{"compound": "adsorbate-free In₂O₃(111) in the bixbyite structure", "system": "surface In atom (bonded to 5 O, and to N of the adsorbate; 1.0 Å below the adsorbate-free surface's top heavy atom; one of 2 alike) beside intact adsorbed Hf(NMe2)4, coverage 0.56 per nm²", "method": "r2SCAN on r2SCAN+rVV10 geometries", "ground-state partial charge on In from Bader analysis [e]": 1.89, "Bader charge of In with the core hole (hole charge included) [e]": 2.30}